* N7 Tl2 Zr8 (space group #164): r2SCAN+rVV10 formation enthalpy -1.7 eV per atom
* InAlP2 (space group Pna21): HSEsol computed minimum direct energy gap 2.44 eV, density 3.77 g/cm3, energy relative to competing phases 2 meV atom⁻¹; vs measured: Al0.5In0.5P (alloy, F-43m): smallest direct gap = 2.61 eV (film, 6e+17 carriers per cm³, p-type cladding layer in laser structure, photoreflectance)
* IrZn (space group P-6m2): PBEsol density 15.64 g/cm3, energy relative to competing phases 15 meV atom⁻¹, DOS at EF 0.51 per eV per atom
* Ho1 Pt1(110) (space group #63): r2SCAN surface energy γ 1.4 J/m²
* Ag6 Hf1 Y1 (space group #99): r2SCAN shear modulus G 28 GPa, Young's modulus E 77 GPa
* Hf1 In1 Ir1 Ru1 (space group #216): r2SCAN shear modulus G 112 GPa, Young's modulus E 285 GPa
* Cl1 F3 Ge1 Sn1 (space group #198): r2SCAN+rVV10 bulk elastic modulus 26 GPa
* Cu9 Ga2 Ir1 Pt4 (space group #65): r2SCAN+rVV10 shear modulus G 62 GPa, Young's modulus E 169 GPa
* Ca1 F1 N3 Th2 (space group #63): r2SCAN+rVV10 formation enthalpy -2.1 eV per atom
* Ac3 B6 C3 Ni4 Rh2(116) (space group #139), no spin: PBEsol surface energy γ 1.4 J/m²
* Al4 As4 Mg1 Te1 (space group #31): r2SCAN+rVV10 shear modulus G 34 GPa, Young's modulus E 88 GPa
* Cl12 Ge3 Sc2 (space group #157): HSE06 computed energy gap 3.7 eV
* CaCu3Zn3N (space group I4/mmm): r2SCAN magnetic moment per atom 0.0 μB per atom
* In2 Mg1 Sb2 Te1 (space group #36), H interstitial: r2SCAN+rVV10, against HSE06's band edges depth of the donor charge transition level from the CBM 0.62 eV, acceptor charge transition level referenced to the VBM 0.66 eV, depth of the defect's deepest level from the nearer band edge 0.62 eV, H⁺ interstitial formation energy at the valence band edge 1.06 eV
* Al5 Li1 Re2 (space group #123): r2SCAN mean atomic volume 15 Å^3/atom
* Bi1 F3 In2 O3(100) (space group #2): r2SCAN surface energy γ 0.7 J/m²